Within r2SCAN+rVV10, K3SbS3 [P2_13] is found to have a ΔEf of -1.17 eV atom⁻¹.
Within r²SCAN, Sr24Hf5TiO36 [P-3] is found to have a ΔEf of -3.21 eV atom⁻¹.
pyrite-type CdSe2 [Pa-3] was studied in r²SCAN, where its ΔEf equals -0.47 eV atom⁻¹.
La3Pt8Au [R3m] was studied in r²SCAN, where its ΔEf equals -1.03 eV atom⁻¹.
Within r²SCAN, W2O4(PO4) [P212121] is found to have a ΔEf of -2.34 eV atom⁻¹.
InTeS2 [R-3m] was studied in r2SCAN+rVV10, where its ΔEf equals -0.40 eV atom⁻¹.
Hf3AlO [Cmcm] was studied in r2SCAN+rVV10, where its ΔEf equals -1.34 eV atom⁻¹.
BaMg2O3 [Immm] was studied in HSE, where its ΔEf equals -2.67 eV atom⁻¹.
Within r²SCAN, orthorhombic Bi2SiO5 [Cmc2_1] is found to have a ΔEf of -1.98 eV atom⁻¹.
ScInS2 [P63/mmc] was studied in r²SCAN, where its ΔEf equals -1.51 eV atom⁻¹.
MgHg2Cd2Te5 [C2] was studied in r²SCAN, where its ΔEf equals -0.51 eV atom⁻¹.
Within r2SCAN+rVV10, La3SbO [Pm-3m] is found to have a ΔEf of -1.80 eV atom⁻¹.
Cd4TeS3 [P-43m] was studied in r2SCAN+rVV10, where its ΔEf equals -0.69 eV atom⁻¹.
Zr12Si3O28(PO4)Cl [C2] (no spin) was studied in r²SCAN, where its ΔEf equals -3.33 eV atom⁻¹.
Within r²SCAN, CaAuGe [Pnma] is found to have a ΔEf of -0.75 eV atom⁻¹.
Within r²SCAN, Mn3Al5 [I4/mmm] is found to have a ΔEf of -0.28 eV atom⁻¹.
Ba7Sr8Sn(O2)16 [P1] was studied in r2SCAN0, where its ΔEf equals -1.94 eV atom⁻¹.
Within r2SCAN+rVV10, ScNbC2 [R-3m] is found to have a ΔEf of -0.78 eV atom⁻¹.
V3W3Si2 [R32] was studied in r²SCAN, where its ΔEf equals -0.40 eV atom⁻¹.
Bi(N3)3 [P-1] was studied in r2SCAN+D4, where its ΔEf equals 0.54 eV atom⁻¹.
Within HSE, CuAu-ordered Ga2SbAs [P-4m2] is found to have a ΔEf of -0.32 eV atom⁻¹.
Within HSE, melilite-type Ba2CoSi2O7 is found to have a ΔEf of -2.86 eV atom⁻¹.
Zr12Nb4C16N [R3m] (without spin polarization) was studied in r²SCAN, where its ΔEf equals -0.76 eV atom⁻¹.
Within HSE06+D3, ZrSnS3 [Pnma] is found to have a ΔEf of -1.27 eV atom⁻¹.
Ag32O [Pm-3m] (without spin polarization) was studied in r²SCAN, where its ΔEf equals 0.01 eV atom⁻¹.
Within r2SCAN+rVV10, ScPtBi [F-43m] is found to have a ΔEf of -1.05 eV atom⁻¹.
Within r2SCANh, MnIn7As8S32 [I-4] is found to have a ΔEf of -0.32 eV atom⁻¹.
Within r²SCAN, La3Ga5SiO14 [P3] is found to have a ΔEf of -2.81 eV atom⁻¹.
Ga3SiCN3 [Pmn21] was studied in HSE06+D3, where its ΔEf equals -0.59 eV atom⁻¹.
Hg2InSb5 [Cm] was studied in r²SCAN, where its ΔEf equals 0.14 eV atom⁻¹.
SrGe3 [P63/mmc] was studied in r²SCAN, where its ΔEf equals -0.30 eV atom⁻¹.
Rh3Pb7 [Im-3m] was studied in r²SCAN, where its ΔEf equals -0.10 eV atom⁻¹.